Computed values

MnTa2O6 [P-31m]
functional: r2SCAN+U
electron band mass: 1.40 mₑ